First-principles data

LiCuMnCl6 (space group P42nm) was studied in r2SCAN+U, where its calculated smallest direct band-gap energy Eg,dir equals 1.06 eV.
Within r2SCAN shifted to the HSE06 gap, hexagonal LiMg2OsH7 (space group P63/mmc) is found to have an E_onset (direct absorption, α = 1/μm) of 4.85 eV, a calculated E_onset − Eg of 0.27 eV, an E_onset (direct absorption, α = 10/μm) of 5.09 eV, a direct contribution to the absorption coefficient at 589 nm of 0.00 per μm and a photovoltaic efficiency limit of a 0.5 μm film from direct optical transitions of 0.0 %.
Within r2SCAN meta-GGA, orthorhombic WMoRuIr (space group Pmmm) is found to have a calculated electronic band gap of 0.00 eV.
Within r2SCAN meta-GGA, orthorhombic Ba2CuGe2Si (space group Fmmm) is found to have a Ge NQCC (absolute value) of 31.0 MHz, a highest NQR transition frequency for Ge of 5.13 MHz, an electric field gradient Vzz at Si of 2.49 ×10²¹ V/m² and an EFG asymmetry (Si) of 0.01.
Tl2PbHfS4 (space group C2/c) was studied in r2SCAN+rVV10, where its conduction-band density-of-states effective mass equals 0.32 mₑ, its 300 K effective density of conduction-band states NC equals 4.6e+18 per cm³, its splitting between the lowest and second-lowest conduction bands equals 0.88 eV, its hole effective mass equals 0.40 mₑ, its density of states effective mass of holes equals 0.42 mₑ and its effective DOS Nv (T = 300 K) equals 6.9e+18 per cm³.
triclinic CuHTe (space group P-1) was studied in r2SCAN+rVV10, where its ħω_p (intraband, unscreened) equals 4.93 eV, its lowest of the three principal unscreened plasma energies equals 0.23 eV, its lowest plasmon energy equals 2.67 eV, its photon-energy span of the clear window above the plasmon equals 0.00 eV, its plasmonic quality factor −ε1/ε2 at 633 nm equals 0.34 and its fraction of incident sunlight absorbed by an opaque specimen equals 51 %.
orthorhombic La3CeO4Cl4 (space group Pmm2) was studied in r2SCAN+U, where its conduction-band density-of-states effective mass equals 1.1 mₑ, its 300 K effective density of conduction-band states NC equals 2.8e+19 per cm³, its energy separation to the next conduction band of the same spin equals 0.18 eV, its ΔE from CBM to opposite-spin CBM equals 0.23 eV, its hole effective mass equals 40 mₑ and its density of states effective mass of holes equals 11 mₑ.
orthorhombic LaCu6Al5 (space group Fddd) was studied in r2SCAN meta-GGA, where its CIE L* equals 82, its redness (a*) equals 0.00, its CIE b* equals 0.00 and its CIELAB chroma C* equals 0.00.
monoclinic K2NiRh2O6 (space group C2/m) was studied in HSE06 hybrid DFT, where its calculated smallest direct band-gap energy Eg,dir equals 1.26 eV.
Within r2SCAN meta-GGA, cubic Sc12Co6Bi (space group Im-3) is found to have an ε″ (interband, 3 eV) of 16 and an ε″ (interband, 5 eV) of 7.3.
tetragonal Tc(CO)3(OH)·H2O (space group I-4) was studied in r2SCAN+rVV10, where its ab-plane effective electron mass equals 2.0 mₑ and its electron effective mass along [001] equals 5.2 mₑ.
Mg4PdPt2 (space group R-3m) was studied in r2SCAN meta-GGA, where its electric field gradient Vzz at Pd equals -0.33 ×10²¹ V/m², its EFG asymmetry (Pd) equals 0.00, its Pd NQCC (absolute value) equals 5.31 MHz and its highest NQR transition frequency for Pd equals 1.59 MHz.
InGaS3 (space group P61) was studied in r2SCAN meta-GGA, where its hole effective mass in the ab plane equals 5.5 mₑ and its hole mass parallel to the c-axis equals 2.1 mₑ.
Within r2SCAN meta-GGA, tetragonal Y2MgRh4P3 (space group P-4m2) is found to have a ħω_p (intraband, unscreened) of 3.26 eV, a lowest of the three principal unscreened plasma energies of 3.18 eV, a lowest plasmon energy of 18.50 eV, a fraction of incident sunlight absorbed by an opaque specimen of 48 %, a light transmittance τv of a 10 nm layer of 30 % and a bandwidth of hyperbolic dispersion of 0.00 eV.
Within r2SCAN+rVV10 shifted to the HSE06 gap, monoclinic K2LaBiS4 (space group P2/m) is found to have an E_onset (direct absorption, α = 1/μm) of 3.05 eV, a calculated E_onset − Eg of 0.28 eV, an E_onset (direct absorption, α = 10/μm) of 3.63 eV, a direct contribution to the absorption coefficient at 589 nm of 0.00 per μm and a photovoltaic efficiency limit of a 0.5 μm film from direct optical transitions of 3.9 %.
Within r2SCAN meta-GGA, Y5MgPd6 (space group Immm) is found to have a worst-axis ρ0λ of 17.4 ×10⁻¹⁶ Ω m².
Within r2SCAN+rVV10, trigonal LiCu5Br6 (space group P3m1) is found to have a formation energy from the elements of -0.53 eV/atom.
orthorhombic Rb2K2P3 (space group Cmcm) was studied in r2SCAN+rVV10, where its electric field gradient Vzz at Rb equals -2.43 ×10²¹ V/m², its EFG asymmetry (Rb) equals 0.06, its Rb NQCC (absolute value) equals 7.85 MHz and its highest NQR transition frequency for Rb equals 3.93 MHz.
Within r2SCAN+U, BaCoF4 (space group Cc) is found to have a mean Bader atomic volume of barium of 23.5 Å^3, a mean Bader atomic volume of cobalt of 9.1 Å^3 and a mean Bader atomic volume of fluorine of 14.3 Å^3.
Within r2SCAN+rVV10, TlCdAsCl6 (space group P312) is found to have a mean Bader atomic volume of thallium of 32.6 Å^3, a mean Bader atomic volume of cadmium of 15.9 Å^3, a mean Bader atomic volume of arsenic of 14.1 Å^3 and a mean Bader atomic volume of chlorine of 31.8 Å^3.
monoclinic Gd3OSF5 (space group Pm) was studied in r2SCAN meta-GGA, where its ΔE to next VB (same spin) equals 0.01 eV.
triclinic Ni2Mn3Sb(PO4)6 (space group P1) was studied in r2SCAN+U, where its closest P–O contact distance equals 1.48 angstrom, its closest Mn–O contact distance equals 1.85 angstrom, its closest Sb–O contact distance equals 1.91 angstrom and its closest Ni–O contact distance equals 2.06 angstrom.
YbIr (space group Pm-3m) was studied in r2SCAN meta-GGA, where its μ0M equals 0.20 T and its DOS spin polarization at EF equals -78 %.
Within r2SCAN+U, rhombohedral CeAl(BO3)2 (space group R-3) is found to have a formation energy from the elements of -3.23 eV/atom.